Computed values

Crystal & Space group & System & Theory & Theoretical VBM–CBM gap [eV] & experimental value \\
\hline
Ba$_{2}$Pd$_{2}$TeSeO$_{12}$ & C2 & on the lattice of Ca2Pd2TeSeO12 & r²SCAN+rVV10 & 1.87 & - \\
La4PdPS2 & P2/m & - & r²SCAN & 0.00 & - \\
Hg$_{2}$Mg$_{3}$Se$_{4}$Te & Imm2 & - & HSE & 1.14 & - \\
Co$_{5}$Al$_{6}$ & Immm & +0.8% uniaxial strain along [100] & HSE & 0.00 & - \\
BaSrCa$_{2}$Te$_{8}$ & P422 & - & PBEsol+D3 & 0.15 & - \\
Hf$_{3}$TaS$_{2}$Te$_{5}$Se & Pm & -3% biaxial strain in the (010) plane & HSE06+D3(BJ) & 0.00 & - \\
Rh$_{2}$ZnCoBi$_{8}$ & I4/mmm & - & r²SCAN & 0.00 & - \\
RbCrS$_{2}$O$_{8}$ & P$\bar{3}$ & +3.6% shear strain between [0001] and [1-100] & Hartree-Fock & 16.47 & - \\
SrMg$_{2}$Cd$_{6}$ & Immm & - & HSE & 0.00 & - \\
Ge$_{8}$SiC$_{7}$ & P3m1 & at 0.5 GPa & r²SCAN+rVV10 & 0.00 & - \\
SbGa$_{3}$Se$_{6}$ & P2$_{1}$/m & - & GW (G0W0 from HSE06) & 1.73 & - \\
NaInPH & P6$_{3}$mc & - & HSE & 2.35 & - \\
LaSb & P4/mmm & - & HSE & 0.00 & LaSb (NaCl type, Fm-3m): band gap 0 eV (a metal, no gap) \\
stibnite antimony trisulfide & - & +0.75% shear strain between [001] and [010] & rev-vdW-DF2 & 1.21 & unstrained Sb2S3 (stibnite, Pnma): band gap 1.72 eV \\
ZnSbAs & P3m1 & -1.5% biaxial strain in the (0001) plane & optPBE-vdW & 0.00 & - \\
Mg$_{2}$Cd$_{2}$S$_{3}$Se & Pmm2 & - & CAM-B3LYP & 5.62 & - \\
La$_{3}$Ru$_{2}$Si$_{3}$ & C2/m & on the lattice of La3Ru2Ge3 & HSE & 0.00 & - \\
Ti$_{4}$MnCu & P4/mmm & - & SCAN+rVV10 & 0.00 & - \\
Cd$_{2}$Al$_{2}$Se$_{3}$Te$_{2}$ & P$\bar{3}$m1 & on the lattice of Mg2Al2Se3Te2 & HSE06+D3 & 1.70 & - \\
Hf3NbS8 & R-3m & - & HSE06+D3(BJ) & 0.00 & - \\
C6H6IP & P21/m & at 2 GPa & HSE06+D3 & 3.19 & - \\
WMo$_{2}$S$_{6}$ & - & two-dimensional structure, +4.5% biaxial strain in its plane & GW (G0W0 from r²SCAN) & 1.63 & - \\
sulfur dioxide & Cc & - & rev-vdW-DF2 & 2.49 & - \\
YPb3 & Pm-3m & - & LAK & 0.00 & band gap 0 eV (L1_2, a metal, no gap) \\